Calculated properties

Task: estimate the B3LYP-D4/C-PCM result for the first transition state in the aqueous cleavage of the Si-N bond of Si(NHSiH3)2F-NHSiH3 (a cluster model of silicon nitride) by water (helped by ethylenediamine) (3 further explicit waters, etchant at 1 mol/L, associative path; at this point: Si-O forms).
Answer: internuclear distance of the scissile Si–N bond to the leaving group 1.716 Å, magnitude of the unstable-mode frequency 87 cm⁻¹, interatomic distance r(Si-O) for the developing bond 2.482 Å and angle of the bond being formed to the leaving-group bond 83 degrees

Task: estimate the scalar-relativistic r2SCAN result for a neutral Be atom interacting with a neutral P atom in vacuum (lowest-energy state found, separate α and β spatial orbitals).
Answer: number of spin-up minus spin-down electrons with the atoms 0.3 Å apart 1, number of spin-up minus spin-down electrons with the atoms 0.35 Å apart 1, number of spin-up minus spin-down electrons with the atoms 0.4 Å apart 1, number of spin-up minus spin-down electrons with the atoms 0.45 Å apart 1, number of spin-up minus spin-down electrons with the atoms 0.5 Å apart 1 and number of spin-up minus spin-down electrons with the atoms 0.6 Å apart 1

Task: estimate the transition-state theory on rev-vdW-DF2//r2SCAN+rVV10 result for the reaction MoO2Cl* + H2 → MoHO2* + HCl on amorphous Ta2O5 with 4.7 OH per nm², carrying the product of O-H* + MoO2Cl2 → O-MoO2Cl* + HCl (1.27 nm² cell, gas at 10 Pa) (remark: not checked against measurements; one patch of a glass that a learned potential made; the precursor's own reaction is doubtful; the reference surface relaxed to a lower form; the slab has a lower form).
Answer: base-10 logarithm of the per-site net rate in s⁻¹ at 150 °C, assuming no competing reactions -14.2, base-10 logarithm of the per-site net rate in s⁻¹ at 250 °C, assuming no competing reactions -11.0, base-10 logarithm of the per-site net rate in s⁻¹ at 350 °C, assuming no competing reactions -8.9 and base-10 logarithm of the per-site net rate in s⁻¹ at 450 °C, assuming no competing reactions -7.4

Q: What does PBEsol ΔSCF on r2SCAN+rVV10 geometries give for a Cl atom (bonded to 3 Ru of the surface) of the adsorbed product of the step MoO2Cl2 → MoO2Cl* + Cl* on bare Ru(0001) surface (adsorbed at a surface density of 0.99 × 10¹⁴ per cm²) (remark: its lab check passed, but had no case like this; the product may have lower forms)?
A: The EB(Cl 2p3/2) (EF = 0, calibrated to one experimental line) is 198.92 eV.

Q: What does DFT-LDA give for 3.12 cat.% Al + 3.12 cat.% Gd co-doped tetragonal ZrO₂ (P42/nmc) with compensating O vacancies on 1.56% of O sites (fully relaxed, single Zr₃₀AlGdO₆₃ SQS) (remark: the same calculation in r2SCAN+rVV10 missed its lab check)?
A: The mean static relative permittivity at constant strain is 36.4, the lowest principal static dielectric constant at constant strain is 22.1, the ε2^S (static, ε1^S ≤ ε2^S ≤ ε3^S, principal values) is 42.8 and the greatest principal value of the static relative permittivity tensor at zero strain change is 44.3.

Task: estimate the HSE06 ΔSCF on r2SCAN geometries result for a Ga atom (neighbours O at 1.79, 1.80, 1.93 and 1.96 Å; nearest metal Ga at 3.05 Å; 2.15 Å from the defect) at an O vacancy (charge +2; the missing O was bonded to 1 In and 2 Ga; nearest metals In at 1.9 Å, Ga at 2.0 Å, Ga at 2.1 Å, In at 3.3 Å and In at 3.4 Å) in amorphous InGaO_x (In/Ga = 1/2) (remark: not checked against measurements; a learned potential made the glass; includes a lasting rearrangement of the glass; without the cell's charged background, about 0.2 eV higher per unit of positive charge).
Answer: XPS chemical shift ΔEb of the Ga 2p level relative to its mean in the defect-free film 0.32 eV

Task: estimate the optB88-vdW//rev-vdW-DF2 result for Al(Me-amd) adsorbed on Al-terminated θ-CuAl2(001) precovered with 10.9 Al per nm² (1.46 nm² cell, Me-amd: N,N'-dimethylacetamidinate) (remark: the same calculation in rev-vdW-DF2 missed its lab check on clean surfaces; the surface itself rearranges).
Answer: energy of formation from Al(s), CH₄(g), NH₃(g) and H₂(g) 2.30 eV and change in E_ads with respect to the pristine surface (positive = less strongly bound) -0.13 eV

Task: estimate the PBE0-D3(BJ)//ωB97X-D3(BJ) result for gaseous MoCl4(PMe3)2⁻ (quartet, anion of: tetrachlorobis(trimethylphosphine)molybdenum) (remark: the doublet is spin-contaminated, so the true gap may differ much).
Answer: electronic energy of the doublet relative to the quartet 0.55 eV